Simulation summary

Li₂MgH₄ (Fd3̄m), temperature: 600, bands: hse06, carriers: holes, doping: 21; strained cells' stresses (r²SCAN); longitudinal modulus, as AMSET was given it: 68 GPa
NaLiCo2S4 (P-3m1), temperature: 300, bands: hse06, carriers: holes, doping: 19; r²SCAN's bands fitted to HSE06's (with spin-orbit coupling); band gap of the bands used, in HSE06 with spin-orbit coupling: 1.88 eV
Ca3WO6 (P21/c); G0W0@r²SCAN (with r²SCAN's spin-orbit coupling added); computed least direct gap by G0W0 with spin-orbit coupling: 5.42 eV; computed excess of the least direct gap over the band gap by G0W0 with spin-orbit coupling: 0.22 eV
Sm₃CuGeS₇ (P6₃); r²SCAN, for one domain at 0 K; size of the longitudinal piezoelectric coefficient d along c: 27.9 pC/N